Ga(NEt2)3 adsorbed on bare Cu(111), coverage 0.67 per nm², intact
functional: vdW-DF2
d_min(Ga_ads-Cu_surf): 2.63 Å